At the r2SCAN meta-GGA level, a MnOs3(10-11) slab (#194) shows a specific surface energy of 3.2 J/m².
According to r2SCAN meta-GGA, an Ag2MgS3SiTe(001) slab (#8) has a specific surface energy of 0.3 J/m².
According to r2SCAN meta-GGA, a CdMg3S4(210) slab (#31) has a specific surface energy of 0.6 J/m².
At the r2SCAN meta-GGA level, a TeV3(321) slab (#223) shows a specific surface energy of 1.9 J/m².
At the r2SCAN meta-GGA level, a CuSi2Zr2(112) slab (#12) shows a specific surface energy of 1.9 J/m².
According to r2SCAN meta-GGA, the (100) surface of Zn3Zr2O7 (Cmc21) has a specific surface energy of 1.1 J/m².
At the r2SCAN meta-GGA level, a Cl5Cs2IrO(112) slab (#107) shows a specific surface energy of 0.1 J/m².
At the r2SCAN+rVV10 level, a MgSTeZn(10-10) slab (#156) shows a specific surface energy of 0.5 J/m².
At the r2SCAN+rVV10 level, an As4Ga2GeHg(211) slab (#121) shows a specific surface energy of 0.8 J/m².
At the r2SCAN meta-GGA level, the (10-14) surface of ScHf3Co8 (R3m) shows a specific surface energy of 2.5 J/m².
At the r2SCAN+rVV10 level, the (001) surface of ZrRhCu2 (Pmmn) shows a specific surface energy of 2.1 J/m².
According to r2SCAN meta-GGA, the (001) surface of Hf(CN2)2 (Pbcn) has a specific surface energy of 0.5 J/m².
According to r2SCAN meta-GGA, the (101) surface of NiRhB (Pnma) (no spin) has a specific surface energy of 2.4 J/m².
According to r2SCAN+rVV10, a RuSeTe(210) slab (#198) has a specific surface energy of 1.5 J/m².
At the r2SCAN+rVV10 level, the (11-23) surface of Ga2Se3 (R-3m) (remark: perhaps lowered by a distortion) shows a specific surface energy of 0.2 J/m².
According to r2SCAN meta-GGA, a Ni6Y12Zn(110) slab (#204) has a specific surface energy of 1.1 J/m².